Calculated properties

| Formula | Symmetry | Case | Functional | Remark | Result |
|---|---|---|---|---|---|
| Janus monolayer of TaOClBr (NbOI₂-type) with Cl facing up and Br facing down | - | initialized with a polar distortion and relaxed | PBEsol | not checked against measurements; it has no polar well | valence band maximum relative to the vacuum above -5.709 eV; conduction band minimum relative to the vacuum above -4.866 eV |
| zinc-blende SiGe | - | Tc substitutional on Si, an ordered alloy, charge 0, spin 1/2, about D2d symmetry, nucleus: Ge with 4 Si at 2.40 to 2.41 Å, 6.06 Å from the atom with the most spin, mean of 8 alike | PBEsol on HSE06 geometries | another electronic state than HSE06's; not a gapped ground state in this method; the isotropic part lacks core polarization | isotropic ⁷³Ge hyperfine coupling a 0.06 MHz; axial ⁷³Ge hyperfine coupling b (A∥ = a + 2b) 0.09 MHz |
| interstitial N at the coincidence interface of Al3Sc(111) with N-terminated wurtzite AlN(000-1) | - | one solute atom per 1.16 nm², matched at 4:13 surface cells, rotated by 13.9°, AlN strained by 3.2% and 3.2% | r²SCAN | this method missed its lab check; an idealized interface, with no sites tried inside the AlN; the fracture surfaces are metastable; the conductor would break within itself first | Rice-Wang change in the work of separation per solute atom (negative if embrittling) (solute on the Al3Sc fracture surface) 0.36 eV; change in the work of separation per area (solute on the Al3Sc fracture surface) 0.05 J/m² |
| clean In₀.₅Ga₀.₅As(110) surface | - | surface As atom (bonded to 2 In, and to O of the adsorbate; 0.2 Å above the adsorbate-free surface's top heavy atom) beside adsorbed atomic O, coverage = 0.69/nm2 | r2SCAN ΔSCF on r2SCAN+rVV10 geometries | its lab check passed, but had no case like this; the alloy is an ordered stand-in; its calibration, in a metal, may not carry over; a bond of the surface opens | core-level As 3d5/2 binding energy (from the vacuum level of the adsorbate-free surface, calibrated to one measured line) 46.11 eV |
| Al₂Pt | Fm3̄m | scandium impurity atoms dissolved, chemical potentials bounded by the elemental phases or spontaneous vacancy formation, competing compounds not considered | optB86b-vdW on r2SCAN geometries | the same calculation in r2SCAN missed its lab check | equilibrium activation energy of diffusion by Al vacancies, from its most stable site (Pt-rich) 1.76 eV; equilibrium activation energy of diffusion by Al vacancies, from its most stable site (Al-rich) 3.09 eV |
| layered hexagonal (held flat) AlN with Mg on 18.8% of the cation sites and compensating vacancies on 6.25% of the N sites | - | stress-free, one quasi-random Al39Mg9N45 cell | HSE06 on r2SCAN+rVV10 geometries | not checked against measurements | energy relative to the wurtzite phase 84.6 meV per formula unit |
| H/RuAl(100) (adatom, Al-terminated surface, preadsorbed PF₃ at 1.9 nm⁻²) | - | supercell area of 1.07 nm² | rev-vdW-DF2 | - | net Bader charge on the adsorbate -0.38 e; work function change on adsorption -0.02 eV; highest harmonic wavenumber of the adsorbate 1776 cm-1 |
| gaseous TiCl2(dmp) | - | name: dichloro(3-dimethylaminopropyl)titanium | ωB97M-V//ωB97X-D3(BJ) | not checked against measurements | adiabatic electron affinity 0.87 eV |
| 4H-SiC | - | complex of a S substitutional on C and a vacancy on the Si sublattice, 4H polytype, charge +1, spin 3/2, on the hexagonal site of Si and the quasi-cubic site of C, about Cs symmetry, nucleus: C with 3 Si at 1.84 to 1.85 Å, with the most spin, mean of 3 alike | PBEsol on HSE06 geometries | a state with opposed spins is lower; the ground state is unsure | isotropic ¹³C hyperfine coupling a 27.0 MHz; axial ¹³C hyperfine coupling b (A∥ = a + 2b) 18.7 MHz; net spin on the atom (in its Voronoi cell) 0.661 electrons |
| β-Si3N4(0001) with 6.0 NH2 and 6.0 NH per nm² | - | reaction N-H* + Cu(hfac)2 → N-Cu(hfac)* + Hhfac (first ligand exchange), 1.50 nm² cell | rev-vdW-DF2//r2SCAN+rVV10 | not checked against measurements | adsorption energy before reaction (negative if bound) -1.18 eV; reaction energy (from the separated reactants to the separated products) 0.33 eV; reaction energy (from the separated reactants to the separated products, at the best site found) -0.18 eV; reaction energy (from the separated reactants to the adsorbed products, before desorption) -0.06 eV; desorption energy of the gaseous product 0.39 eV |
| sapphire (Al₂O₃) | - | complex of a C substitutional on O and a C substitutional on O, charge -1, spin 1/2, about C1 symmetry, nucleus: Al with 5 O at 1.81 to 2.12 Å and 1 C at 1.99 Å, 1.99 Å from the atom with the most spin | DD-PBE0 on HSE06 geometries | - | quadrupole coupling eQVzz/h of ²⁷Al -12.6 MHz; net spin on the atom (in its Voronoi cell) 0.012 electrons |
| silicon dangling bond backed by two Si and one Ge near the interface of HfO₂/SiO₂ on Si₀.₇₅Ge₀.₂₅(001) biaxially strained to Si | - | 0.4 Å into the Si0.75Ge0.25 from interface 1, the upper (001) face of Si0.75Ge0.25 against SiO2, total charge 0, reaction: Si• + HCl → Si-Cl + H | HSE06 | one path at one site in one model; the released atom ends up bonded, not free; an end point may not be fully relaxed; not checked against measurements | energy of the initial state relative to the neutral dangling bond alone and HCl in the gas -0.40 eV; energy of the transition state relative to the neutral dangling bond alone and HCl in the gas 0.88 eV |
| bare r-SnO₂(110) (r = rutile) | - | reaction Sn(dmae)* + Hdmae(g) → Sn(dmae)2* + H* (on O) (dmae = 2-dimethylaminoethoxide) at a top Sn atom (originally bonded to 5 O), 1.29 nm² supercell | RPBE//r2SCAN+rVV10 | not checked against measurements; a state may be metastable; crowded by its periodic images; sensitive to the slab's thickness | reaction energy of the ligand's uptake 2.06 eV |
| Zr(NMe2)4 adsorbed on bare bixbyite In2O3(111) | - | coverage 0.56 per nm², intact | r2SCAN+rVV10 | - | deformation energy of the surface 0.52 eV; deformation energy of the adsorbate 1.31 eV; interaction energy of the deformed adsorbate and surface -5.29 eV; nonlocal dispersion term of the adsorption energy -1.05 eV |
| AlGaSb₂ | P4̄m2 | C substitutional on Ga, atomically ordered alloy | r2SCAN+rVV10 | - | Bader charge of the C atom (defect charge 0) -1.01 e; Bader charge of the C atom (defect charge -1) -0.91 e |
| single In atom adsorbed on Cu(110) | - | - | transition-state theory on PBEsol with r2SCAN+rVV10's prefactor | the same calculation in r2SCAN+rVV10 missed its lab check on barriers; the prefactor is assumed, and may be tenfold off | rate per path of exchange with a surface atom (25 °C) 5.2e+06 s⁻¹; rate per path of exchange with a surface atom (100 °C) 6.6e+07 s⁻¹; rate per path of exchange with a surface atom (250 °C) 1.2e+09 s⁻¹; rate per path of exchange with a surface atom (400 °C) 5.8e+09 s⁻¹ |
| N-on-O substitutional defect near the amorphous HfO₂/amorphous InGaZn₄O₇ heterointerface | - | 3-coordinated site (all Hf) in amorphous HfO₂, 1.7 Å away from interface 2 | HSE06 | one site in one model; a metastable level; includes a wider rearrangement of the stack; not converged with the cell's size; its depth differs with its charge; this method missed its lab check | transition level above valence band of amorphous InGaZn4O7 (+3/+2) 2.09 eV; transition level below conduction band of amorphous InGaZn4O7 (+3/+2) 0.39 eV; transition level above valence band of amorphous HfO2 (+3/+2) 2.06 eV; transition level below conduction band of amorphous HfO2 (+3/+2) 3.50 eV; transition level above valence band of amorphous InGaZn4O7 (+2/+1) 1.68 eV; transition level below conduction band of amorphous InGaZn4O7 (+2/+1) 0.79 eV |
| NbC | Fm3̄m | Sb diffusing by the vacancy mechanism, on the Nb sublattice, in a pair with one Nb vacancy | r²SCAN | this method missed its lab check | activation energy of diffusion at a fixed vacancy concentration 4.64 eV |
| bare TiN(100) | - | F atom (bonded to C; one of 2 alike) of intact adsorbed CF3, coverage 0.86 per nm² | RPBE ΔSCF on r2SCAN+rVV10 geometries | its lab check passed, but had no case like this; the hole is probably overscreened in this small cell | core-level F 1s binding energy (from the Fermi level, calibrated to one measured line) 687.38 eV |
| a bilayer of GaSe-type In2SeTe (Se-In-In-Te from the bottom) on GaSe-type In2SeTe (Te-In-In-Se from the bottom) in AbbA AccA stacking | - | sites lettered from the bottom, anions in capitals | LDA | not checked against measurements | energy relative to AbbA BaaB stacking 92.83 meV per unit cell; interlayer spacing between the facing atomic planes 3.731 Å |
| CHCHCHCHCH* dissociation to CHCHCCHCH* + H* at the (100) surface of rhodium | - | - | r2SCAN+rVV10//rev-vdW-DF2 | the same calculation in rev-vdW-DF2 missed its lab check | activation barrier from the adsorbed reactant 0.14 eV |
| oxygen-deficient tetragonal HfO₂ (P42/nmc), 3.12% of O sites vacant with no charge compensation | - | in its most stable orientation for a coherent match to the (111) plane of the polar polymorph under 0% biaxial strain, Hf₃₂O₆₂ supercell | r²SCAN | not checked against measurements; the tetragonal cell has distorted in this method | shortest edge of the pseudocubic cell 5.076 Å |
| InGaZnO₄ (amorphous) | - | reaction Ga-O + NH3 → Ga-NH2 + H-O of one molecule with one Ga-O bond, for the bond that gave the lowest TS in the search | r2SCAN on r2SCAN+rVV10 geometries | barely checked against measurements; a learned potential made the glass; probably about 0.2 eV too low, to judge by coupled cluster on molecules; the search is unsure in glasses with a metal; includes the molecule's move from another atom, where it may react more easily | activation barrier (from the molecule's lowest state beside the bond) 1.04 eV |
| O_i near the m-HfO₂(001)/a-SiO₂ interface | - | on the a-SiO₂ side, 5.5 Å from interface 1, bonds: 1 O at charge +2, 2 Si at charge -2 | HSE06 | one site in one model; its depth differs with its charge | net spin moment (charge state -2) 0.00 μB; length of the O atom's shortest bond, to Si (charge state -2) 1.618 Å; intrinsic atomic orbital (IAO) charge of the O atom (charge state -2) -0.93 e |